{"compound": "InPOTeSe₂", "space_group": "P1, No. 1", "method": "HSE06 hybrid DFT", "E_f [eV atom⁻¹]": -0.6}